First-principles data

When the (100) surface of FeAlF5 (Immm) (5.4 Å film) is calculated with PET-OMat-S (machine-learned potential), the surface energy is 0.72 J/m².

We ran PET-OMAD-S (machine-learned potential) on a cubic SZn(110) slab (13.3 Å film) and found that its surface energy is 0.51 J/m².